Formula  Case  Method  e²qQ/h for ⁶⁹Ga [MHz]  EFG asymmetry (V_xx − V_yy)/V_zz  ∫(ρ↑ − ρ↓) dV over the atom's Voronoi cell [electrons]  PAW-sphere s spin population of the atom [electrons]  p-orbital spin population in the atom's PAW sphere [electrons]
GaN  V_N-Fe_Ga associate, charge 0, spin 2, about Cs symmetry, nucleus: Ga with 3 N at 1.94 to 1.96 Å, 3.05 Å from the atom with the most spin, mean of 2 alike  DFT-HSE06  34.6  0.19  -0.007  -0.001  -0.004